| Compound | Symmetry | Case | Functional | Remark | Result |
|---|---|---|---|---|---|
| AlTa2C | P63/mmc | Au_C | r2SCAN | not checked against measurements | Au impurity formation energy, referenced to bulk Au and diamond 8.40 eV |
| amorphous ZrO2 | - | reaction Zr-O + HBr → Zr-Br + H-O of one molecule with one Zr-O bond, lowest found in a search over such bonds | rev-vdW-DF2 on r2SCAN+rVV10 geometries | the same calculation in r2SCAN+rVV10 missed its lab check on reaction energies; a learned potential made the glass; the search is unsure in glasses with a metal; the attacked bond doesn't fully break | ΔEr with respect to the isolated gas molecule and the empty glass host (exothermic if < 0) -0.26 eV |
| reaction Ti(N(CH3)2)2Cl2* → Ti(N(CH3)2)2Cl* + Cl* on Al-terminated Al3Ti(110) precovered with 2.9 CH3CH(CH2)CH3 per nm² | - | slab cell with a surface area of 1.4 nm² | harmonic transition-state theory on r2SCAN+rVV10//rev-vdW-DF2 | the same calculation in rev-vdW-DF2 missed its lab check on clean surfaces' barriers; the barrier may be too high, as the path starts above the reactants' lowest state; the layer rearranges into a higher form than its reference, and a lower one may exist; the search may have missed a lower arrangement of the layer; may be too fast, as any rise to the separated fragments isn't counted | common logarithm of the reaction probability per surface collision from the gas phase at 300 °C, layer blocking not included -3.8 |
| Mo(110) with half a monolayer of O adsorbed at three-fold hollows in a (2×1) pattern | - | C atom (bonded to 3 H and C; one of 4 alike) of intact adsorbed Si(OEt)4, surface coverage 0.89 nm⁻² | r2SCAN+rVV10 | at best metastable, as a reacted form is lower | C-H bond distance 1.09 Å; length of the C–C bond 1.51 Å; height relative to the topmost heavy atom of the surface before adsorption 3.2 Å |
| Si(111), with one OH on each top Si atom | - | ordered monolayer of the silanetriol C18H40O3Si (O-H* + R-Si(OH)3 → O-Si(OH)2R* + H2O, R = octadecyl) | rev-vdW-DF2 | not checked against measurements; the silanes aren't cross-linked; a small difference, which magnifies errors | reaction energy per additional molecule as coverage goes from 3.13 to 3.91 nm⁻² (negative if favourable) -1.4 eV |
| C on Si's site near the interface of nitrided SiO2 on the polar faces of 4H-SiC | - | 3.9 Å into the 4H-SiC from interface 2, the C face, (000-1), of 4H-SiC against nitrided SiO2, at a site bonded to 4 C | HISS | one site in one model; shallow levels aren't counted | stable charge state at the VBM of 4H-SiC 1 e; thermodynamically stable charge state with the Fermi level at the 4H-SiC CBM 0.00 e |
| solid Cr(C15H39N4Si3) (C15H39N4Si3 has SMILES C[Si](C)(C)[N-]CCN(CC[N-][Si](C)(C)C)CC[N-][Si](C)(C)C) | - | molecular solid, P21/c, 4 f.u. per primitive cell | r2SCAN-D4//rev-vdW-DF2 | the same calculation in rev-vdW-DF2 missed its lab check on differences between like compounds | static sublimation energy without vibrational contributions 105.1 kJ mol⁻¹; approximate solid-to-gas enthalpy change at 298 K (static energy change − 2RT) 100.1 kJ mol⁻¹; static sublimation energy (D4 dispersion term only) 84.2 kJ mol⁻¹ |
| RuTiP | P-62m | - | RPBE + Boltzmann transport | the same calculation in r2SCAN missed its lab check; the phonons aren't converged; the lattice has imaginary phonons at 295 K in one or more functionals; the mean free path is too short for Boltzmann transport to be reliable | phonon-limited electrical resistivity along a at 295 K 795 μΩ cm; electrical resistivity due to phonon scattering at 295 K, current along c 199 μΩ cm; ρph,avg at 295 K (average over directions) 398 μΩ cm |
| bilayer of GaSe-type GaInSe2 (Se-Ga-In-Se from the bottom) on ZrSe2 with its upper layer shifted 5/6 of the cell's long diagonal from AbC CaaC stacking | - | letters from the bottom, anions uppercase, strained to a common lattice, AbC AbbA reached at 1/3 | r2SCAN+rVV10 | not checked against measurements | energy relative to AbC AbbA stacking 54.77 meV per unit cell; vertical separation between the closest atomic planes of neighboring layers 3.548 Å; electrostatic potential step Δφ across the slab (vacuum above minus below) -194.2 mV |
| Mg-doped GaAlAs2 (P-4m2, 6.25% of Ga sites substituted, 6.8×10²⁰ cm⁻³) | - | chemically ordered alloy, periodic neutral impurities, r2SCAN lattice of the undoped host, spin-orbit coupling neglected | TASK on r2SCAN geometries | not checked against measurements | hole Fermi energy Ev − EF of the undoped host at equal hole density in the rigid-band approximation 0.192 eV; rigid-band density of states at the Fermi level of the undoped host at the same hole concentration 5.7e+21 per eV per cm³ |
| monolayer PtSSe on monolayer ZrS2, S-Pt-Se from the bottom, in AbC BcA stacking | - | atomic planes listed from the bottom, A/B/C for anions, layers strained to share one in-plane unit cell | rev-vdW-DF2 | not checked against measurements | valence band edge referenced to the upper vacuum level -5.596 eV; conduction band edge with respect to the vacuum level above the slab -4.808 eV |
| CuAu-I ordered GaInAs2 | - | Be_Ga-Te_As pair, In and Ga in alternate (001) planes (the real alloy is mostly random), charge 0, Cs symmetry, local vibrational mode: the highest of 3, mainly a stretch of As-Be | r2SCAN | - | harmonic wavenumber 465 1/cm; vibrational wavenumber in the harmonic approximation using a cell with 64 sites and a single k point 478 1/cm |
| a 6-atom Ta cluster on bare β-Si3N4(0001) | - | lowest form found, unreacted with the surface | PBEsol | the same calculation in r2SCAN+rVV10 missed its lab check; an atom lies within the surface; rests on an intact structure that is metastable against reacting with the surface; a cluster reacted with the surface in this method; the surface is metastable, as it has a lower form; the flat form isn't level | excess energy per atom relative to the bulk metal 1.02 eV; average energy per atom needed to remove all atoms of the cluster from the surface to vacuum as free atoms 7.91 eV; energy required to break up into separate 4- and 2-atom clusters on the surface -2.39 eV; energy required to break up into separate 3- and 3-atom clusters on the surface -1.91 eV |
| InSb (F-43m) with Be on 3.12% of the In sites (4.5×10²⁰ cm⁻³) | - | periodic array of neutral dopants, at the undoped r2SCAN+rVV10 lattice, no spin-orbit coupling | r2SCAN | not checked against measurements | impurity scattering potential for holes (rms matrix element times cell volume) at q = 0.48 Å⁻¹ and 0.25 eV from the valence band edge 42 eV Å³ |
| SiHI2 on Ni-terminated δ-Ni2Si(100) (b < a < c setting) with 2.9 CH2CHCH2 nm⁻² preadsorbed | - | slab cell with a surface area of 1.05 nm² | optB88-vdW//rev-vdW-DF2 | the same calculation in rev-vdW-DF2 missed its lab check on clean surfaces; the layer rearranges into a higher form than its reference, and a lower one may exist | E_form (ref. HI(g), SiH4(g), H2(g)) -2.83 eV |
| tetragonal perovskite TiBaO3 | - | Pt_i | r2SCAN | the perfect host is probably unstable at 0 K; the spin is unsure; a lower state may be missing | number of unpaired electrons in the +4 charge state 2; number of unpaired electrons in the +3 charge state 1; number of unpaired electrons in the +2 charge state 0.0; μ_Pt in the PAW sphere at defect charge state q = +4 0.57 μB; μ_Pt in the PAW sphere at defect charge state q = +3 0.38 μB |
| 4H-SiC | - | Be_Si, 4H polytype, charge -1, spin 1/2, on the hexagonal site of Si, about Cs symmetry, nucleus: Si with 4 C at 1.85 to 1.90 Å, 1.85 Å from the atom with the most spin, mean of 2 alike | r2SCAN on HSE06 geometries | - | local spin population from Voronoi analysis 0.003 electrons |
| Sr/Ta-codoped ZrO2 in the antipolar Pbca phase, 3.12 cation% Sr and 6.25 cation% Ta | - | unstressed, disorder represented by a single Zr29Ta2SrO64 quasirandom cell | r2SCAN+rVV10 | - | V per cation 33.75 Å^3 |
| an α-In2Se3-type monolayer of Ga2SeTe2 (Te-Ga-Se-Ga-Te from the bottom) | - | in a form with one fourfold metal, as in the polar form, but sheared, on its own relaxed lattice | r2SCAN+rVV10 | not checked against measurements; the gap closes away from the polar form, so it's sensitive to the k-mesh; the polar form has no barrier to reversal | energy relative to the polar form -5.21 meV per 5-atom cell |
| TiSi2 | Fddd | Sb diffusion via vacancies, substitutional on the Si site, paired with V_Si, lattice parameters a < b < c | r2SCAN | this method missed its lab check | Ea for diffusion at constant cv 0.43 eV |
| amorphous In-Ga-Zn-O (In:Ga:Zn = 2:1:3) | - | O atom (neighbours Ga at 1.92 Å (which has 5 O), Zn at 1.98 Å (5 O), Zn at 1.98 Å (4 O), Ga at 2.14 Å (4 O); 2.7 Å from the defect) at an O vacancy (charge 0; the missing O was bonded to 1 In, 1 Ga and 2 Zn; nearest metals Ga at 1.7 Å, In at 1.9 Å, Zn at 2.0 Å, Zn at 2.6 Å and Ga at 2.8 Å), spectral broadening 1 eV, measured ZnO peak used as the energy calibration standard | LAK with a full core hole on r2SCAN geometries | not checked against measurements; a learned potential made the glass; it may ionize in a larger cell | cross section at the 1st of 3 maxima in the O K-edge NEXAFS spectrum 0.98 Mb; maximum cross-section σ_max of O K-edge absorption peak 2 of 3 0.78 Mb; photoabsorption cross-section σ at the 3rd of 3 O K-edge peaks 0.81 Mb |
| reaction in which HF2⁻ cleaves the Sn–N bond of SnF3-NHSn(OH)3, a model fragment of an oxidised tin nitride surface, in an aqueous medium | - | 3 additional explicit H₂O, etchant at 1 mol L⁻¹, path starting with binding of the new group at the metal center | ωB97M-V/SMD//B3LYP-D4 | this method missed its lab check; includes the metal's uptake of water; the metal may hold too few waters; forms with a further bridge, which can be much lower, were left out | relative Gibbs energy of the post-reaction complex (25 °C, separated reactants as zero) -254.1 kJ mol⁻¹ |
| vacancy-compensated Ba-doped Pca2₁ Hf0.5Zr0.5O2, Ba on 3.12% of cation sites and vacancies on 1.56% of O sites | - | film orientation (111), biaxial strain -3%, one Zr16Hf15BaO63 SQS, switching path: uniform, via Pbcm, oxygen through the cation planes | HSE06 on r2SCAN+rVV10 geometries | not checked against measurements | energy barrier for polarization reversal 134.5 meV per formula unit |
| amorphous In-Ga-Zn oxide (In:Ga:Zn = 2:3:1) | - | O atom (bonded to 2 In and 2 Ga; 3.49 Å from the defect) at an O vacancy holding one H (charge -1; as H on metal; the missing O was bonded to 2 In, 1 Ga and 1 Zn; nearest metals In at 1.7 Å, Zn at 2.2 Å, Ga at 2.3 Å, In at 3.1 Å and Ga at 3.4 Å) | r2SCAN | such values missed their lab check; a learned potential made the glass; it may ionize in a larger cell; metals trap two of the electrons, and in HSE06 such forms are almost never as stable as charge +1 | C_Q(¹⁷O) 3.67 MHz; electric field gradient asymmetry parameter 0.61 |
| amorphous In-Ga-Zn-O (In:Ga:Zn = 2:1:2) | - | O atom (bonded to 2 In and 1 Ga; 2.74 Å from the defect) at interstitial H (charge -1; as H on metal; nearest metals Zn at 1.7 Å, Zn at 1.7 Å, In at 3.2 Å, In at 3.2 Å and Zn at 3.5 Å) | r2SCAN | such values missed their lab check; a learned potential made the glass; usually not the lowest form at this charge | C_Q(¹⁷O) 6.09 MHz; electric field gradient asymmetry parameter 0.55 |
| amorphous InGaZnO4 (cooled at 3 K/ps) | - | In atom (bonded to 5 O; 3.56 Å from the defect) at an O vacancy (charge +2; the missing O was bonded to 2 In and 1 Ga; nearest metals In at 2.0 Å, Ga at 2.1 Å, Ga at 2.5 Å, In at 2.7 Å and Ga at 3.3 Å) | r2SCAN | such values missed their lab check, which had only other elements; a learned potential made the glass | ¹¹⁵In quadrupolar coupling constant C_Q -299 MHz; electric field gradient asymmetry parameter 0.62 |
| bare W(110) | - | Cl atom (bonded to 3 W of the surface; one of 2 alike) of reacted WCl6 (split into Cl4W (on W) and 2 × Cl (on W)), coverage 0.88 per nm² | r2SCAN on r2SCAN+rVV10 geometries | other products may be lower | ground-state QTAIM charge of Cl -0.64 e; Bader charge on Cl in the core-hole state, including the charge of the hole -0.12 e; Bader electron gain ΔN of the adsorbate in response to core ionization (overestimates the transferred charge) 0.56; difference between the highest and lowest initial-state Cl 2p3/2 shifts of like atoms 0.13 eV |
| thermal ALD of MoSi2 on Mo/Si-terminated tetragonal MoSi2(110) from Mo((CH3)3CN)2(N(CH3)2)2, then SiH4 | - | doses: 10 Pa for 2 s then 100 Pa for 10 s, with 5 s purges | a mean-field microkinetic model on optB88-vdW//rev-vdW-DF2 (worse than guessing on published processes) | this model missed its lab check; growth from the precursor alone may be false; the model has no sink for the precursor's carbon, so any that stays limits growth; saturation is unsure, as dense layers rebuild the surface; no growth of MoSi2, with solid Si3N4 favoured; that may be false, as this functional puts deposition too far uphill; not yet steady | net Mo gain per ALD cycle at a substrate temperature of 200 °C 0.0096 atoms/nm²; net Si gain per ALD cycle at a substrate temperature of 200 °C 0.019 atoms/nm²; net Mo gain per ALD cycle at a substrate temperature of 300 °C 0.00 atoms/nm²; net Si gain per ALD cycle at a substrate temperature of 300 °C 0.0098 atoms/nm²; net Mo gain per ALD cycle at a substrate temperature of 400 °C 0.018 atoms/nm²; net Si gain per ALD cycle at a substrate temperature of 400 °C 0.035 atoms/nm² |
| reaction Al(CH3)3* → Al(CH3)2* + CH3* on Al-terminated θ-CuAl2(001) precovered with 2.2 Me-amd per nm² | - | 1.83 nm² cell, Me-amd: N,N'-dimethylacetamidinate | rev-vdW-DF2 | this method puts whole depositions too far uphill; the layer has a lower arrangement that the search missed | reaction energy with each species adsorbed separately -0.23 eV |
| abstraction SnCl4(g) + SiCl3(g) → SnCl3(g) + SiCl4(g) | - | - | ωB97M-V//ωB97X-D3(BJ) | - | ΔrH(298 K) -117.4 kJ mol⁻¹; reaction Gibbs energy ΔrG at 100 °C and 1 bar -116.0 kJ mol⁻¹; reaction Gibbs energy ΔrG at 200 °C and 1 bar -115.7 kJ mol⁻¹; reaction Gibbs energy ΔrG at 300 °C and 1 bar -115.5 kJ mol⁻¹; reaction Gibbs energy ΔrG at 400 °C and 1 bar -115.2 kJ mol⁻¹ |
| the aqueous conversion of [Cu(NH2OH)3]⁺ (trigonal planar, singlet, ligand bound by 3 amine N, protonated at O on N ×3) to [Cu(NH2OH)3]⁺ (T-shaped, singlet, ligand bound by 3 amine N, protonated at O on N ×3) | - | ligand, in any protonation state: hydroxylamine | ωB97M-V/SMD//B3LYP-D4 with 12 explicit outer waters and a learned potential's vibrations | not checked against measurements; unsure by about 10 kJ/mol; a species may have a lower form | standard Gibbs free energy change at 25 °C 5.0 kJ mol⁻¹ |
| clean wurtzite ZnO(10-10) | - | ordered monolayer of the phosphonic acid C11H23O3P (R-PO(OH)2 → RPO3H* + H*, R = undec-10-enyl, H* on a surface anion), molecular coverage 2.39 nm⁻², 2 per periodic cell | optB88-vdW on rev-vdW-DF2 geometries | this kind of calculation missed its lab check; such changes were mostly too negative; protons moved, so the layer isn't quite the equation's product | work function change upon coating (vacuum level shift, no band bending) 0.03 eV |